DFT results

With AM05, we obtain for a (001) thin film of CaNiIn2 (≈8 Å thick, In → Cd substitution at the outermost In sites) a mean density of states in a window of roughly ±0.2 eV centred on E_F of 0.541 states/eV per atom.

With DFT-r2SCAN, we obtain for the (100) surface of Cr2B (space group I4/mcm) (7.6 Å film) (remark: doubtful) a mean density of states in a window of roughly ±0.2 eV centred on E_F of 0.631 states/eV per atom, a spin polarisation in the vicinity of the Fermi level of -2.09 % and a largest local spin magnetic moment μ_spin of 3.183 μB.

With DFT-PBEsol, we obtain for a (11-20)-oriented surface of InSnBi (space group P3m1) (t_film = 8.5 Å) (remark: doubtful) a mean density of states in a window of roughly ±0.2 eV centred on E_F of 0.536 states/eV per atom.

With DFT-r2SCAN, we obtain for a (10-10)-oriented surface of Mg5Y (space group R32) (t_film = 4.8 Å) a mean density of states in a window of roughly ±0.2 eV centred on E_F of 0.792 states/eV per atom.

With DFT-r2SCAN, we obtain for a (10-10) thin film of Ti6NiAs2 (thickness: approx. 12 Å, indexing: ordered cell, substitution: Hf for outermost Ti) a mean density of states in a window of roughly ±0.2 eV centred on E_F of 0.693 states/eV per atom, a spin polarisation in the vicinity of the Fermi level of 5.30 % and a largest local spin magnetic moment μ_spin of 0.374 μB.

With DFT-HSE06, we obtain for Pt2Ag3 (space group I4/mmm) a mean density of states in a window of roughly ±0.2 eV centred on E_F of 0.304 states/eV per atom.

With DFT-r2SCAN, we obtain for a (100)-oriented surface of SrNiAs2 (space group Cmcm) (t_film = 8.7 Å) a mean density of states in a window of roughly ±0.2 eV centred on E_F of 0.476 states/eV per atom.

With rev-vdW-DF2, we obtain for a (110)-oriented surface of TiNbWAl (space group P4mm) (t_film = 9.2 Å) a mean density of states in a window of roughly ±0.2 eV centred on E_F of 0.859 states/eV per atom.